Computed values

CsAgF3 perovskite in I4/mcm, +1.5% biaxial strain in the (001) plane
functional: MACE-MPA-0 (machine-learned potential)
E$_{strained}$ − E$_{unstrained}$: 0.808 meV/atom
mean in-plane stress σ$_∥$ (positive = tensile): 0.427 GPa

HfWO4 in P21, +3% shear strain between [100] and [010]
functional: PET-OMat-S (machine-learned potential)
E$_{strained}$ − E$_{unstrained}$: 4.357 meV/atom
τ: 4.074 GPa

tetragonal SiS2 in I-42d, -0.75% biaxial strain in the (001) plane
functional: PET-OMat-S (machine-learned potential)
E$_{strained}$ − E$_{unstrained}$: 0.170 meV/atom
mean in-plane stress σ$_∥$ (positive = tensile): -0.156 GPa

Cd$_3$S$_2$Se in Cm, under biaxial strain of -1.5% in the (100) plane
functional: Stillinger-Weber (force field)
E$_{strained}$ − E$_{unstrained}$: 4.398 meV/atom
mean in-plane stress σ$_∥$ (positive = tensile): -1.855 GPa

GeSi3 in Cm, -1% biaxial strain in the (001) plane
functional: Tersoff (force field)
E$_{strained}$ − E$_{unstrained}$: 2.737 meV/atom
mean in-plane stress σ$_∥$ (positive = tensile): -2.142 GPa

HgCdSTe in P3m1, under biaxial strain of -1.5% in the (0001) plane
functional: vdW-DF-C09
E$_{strained}$ − E$_{unstrained}$: 2.953 meV/atom
mean in-plane stress σ$_∥$ (positive = tensile): -1.129 GPa

rutile stannic oxide in P4$_2$/mnm, +3.6% [100]/[001] shear strain
functional: AM05
E$_{strained}$ − E$_{unstrained}$: 3.929 meV/atom
τ: 2.734 GPa

Mg4ZrSnO8 in P2/m, +4.5% biaxial strain in the (001) plane
functional: MACE-MPA-0+D3(BJ) (machine-learned potential)
E$_{strained}$ − E$_{unstrained}$: 30.18 meV/atom
mean in-plane stress σ$_∥$ (positive = tensile): 6.482 GPa

sodium hydride in Fm$\bar{3}$m, under biaxial strain of -1% in the (001) plane
functional: PET-OMat-S (machine-learned potential)
E$_{strained}$ − E$_{unstrained}$: 0.472 meV/atom
mean in-plane stress σ$_∥$ (positive = tensile): -0.557 GPa

Cu$_3$Co$_2$ in R$\bar{3}$m, under biaxial strain of +0.5% in the (0001) plane
functional: PET-OMat-S (machine-learned potential)
E$_{strained}$ − E$_{unstrained}$: 0.594 meV/atom
mean in-plane stress σ$_∥$ (positive = tensile): 1.654 GPa

PtPdSi2 in Pmn21, +1% uniaxial strain along [100], other dimensions held
functional: MACE-MPA-0 (machine-learned potential)
E$_{strained}$ − E$_{unstrained}$: 0.857 meV/atom
longitudinal stress in uniaxial tension (+) or compression (−): 1.823 GPa

ordered Sn$_{0.25}$Ge$_{0.75}$O$_2$ in Immm, uniaxially strained by +1.2% along [010]
functional: rigid-ion Morse (force field)
E$_{strained}$ − E$_{unstrained}$: 1.746 meV/atom
longitudinal stress in uniaxial tension (+) or compression (−): 4.591 GPa